First-principles data

At the r2SCAN level, Pd4AuCuSn2 [Pmmm] (-3% biaxial strain in the (001) plane) (remark: without LO-TO splitting) shows a top optical phonon of 217 cm-1.

At the r2SCAN-L level, CrB-type ZrSi shows a density of states within about 0.2 eV of the Fermi level of 0.271 states/eV per atom and a mean Fermi velocity of 4.762 10⁵ m/s.

According to rSCAN, ordered GeSe$_{0.75}$Te$_{0.25}$ [Pm] (under uniaxial strain of +1.6% in the [010] direction) has a mean electron mass of 0.28 m_e.

At the WC level, Au3 Bi1 In1 [P3m1] shows a volume of 22.8 Å³/atom.

At the rVV10 level, C$_{5}$H$_{5}$NSe$_{3}$ [P-1] (fixed C$_{5}$H$_{5}$NTe$_{3}$ cell) shows a lowest optical phonon at the zone centre (negative if imaginary) of 17.09 cm⁻¹.

At the PBEsol level, As1 Cr1 Ir5 [P4/mmm] (fixed CrPt$_{5}$As cell) (remark: doubtful) shows a magnetocrystalline anisotropy (positive for an easy axis) of -0.425 meV/atom.

According to SCAN, Ba1 O4 Ru1 [I4$_{1}$/amd] has a net moment of 0.00 μB/atom.

According to HSE06, Al1 O3 Ti1 [R-3] ((0001) plane strained biaxially by +1.5%, remaining dimensions unchanged) has a largest spin moment on one atom of 0.864 μB.